According to DFT-LDA, aluminium hydride (AlH3) (R-3c, no. 167) has a shear modulus (Hill average) of 49.88 GPa, a Young's modulus (Hill average) of 105.5 GPa, an elastic constant C11 of 94.66 GPa, an elastic constant C12 of -6.71 GPa and an elastic constant C13 of 17.56 GPa.